Calculated properties

amorphous SiO2 with 4.1×10¹⁴ OH/cm², 1,2-ethanedithiol adsorbed, 1.45 nm² cell by r2SCAN+rVV10 (remark: one patch of a glass that a learned potential made; the slab has a lower form) -> shortest distance from the molecule's S to the surface's H 2.38 angstrom, net Bader charge of the adsorbed molecule 0.07 e
amorphous Si3N4 bearing 4.3 fluorine atoms and 4.3 NH groups per square nanometer, butanethiol adsorbed, 1.16 nm² cell by r2SCAN+rVV10 (remark: one patch of a glass that a learned potential made; the slab has a lower form) -> shortest distance from the molecule's S to the surface's H 2.69 angstrom, net Bader charge of the adsorbed molecule 0.03 e